(001)-oriented tetragonal PbTiO3 film (P4mm) sandwiched between shorted oxygen-terminated IrO2(110) electrodes, 11 cation planes thick, ending in PbO, rutile IrO2 strained to fit the film, single domain, at the interface that the polarization points toward by r2SCAN+rVV10 (remark: not checked against measurements; an electrode reconstructed; an interface reacted) → areal density of contacts from the film's Pb to the electrode's O 6.6 per nm², shortest length of contacts from the film's Pb to the electrode's O 2.24 Å, mean length of contacts from the film's Pb to the electrode's O 2.39 Å, areal density of contacts from the film's Pb to the electrode's Ir 6.6 per nm², shortest length of contacts from the film's Pb to the electrode's Ir 2.87 Å, mean length of contacts from the film's Pb to the electrode's Ir 3.07 Å